Calculated properties

A surface O atom (bonded to H and Hf, and to C of the adsorbate; 0.8 Å above the adsorbate-free surface's top heavy atom) beside intact adsorbed HCHO on amorphous HfO2 with 6.7 OH per nm² (coverage 0.84 per nm²) was studied in HSE06 ΔSCF on r²SCAN+rVV10 geometries (remark: its lab check passed, but had no case like this; one small patch, and a learned potential made the glass; at best metastable, as a reacted form is lower; a bond of the surface opens), where its O 1s binding energy (referenced to the vacuum level of the adsorbate-free surface, calibrated to one measured line) equals 538.49 eV and its O 1s core-level shift with respect to the substrate line equals 4.14 eV.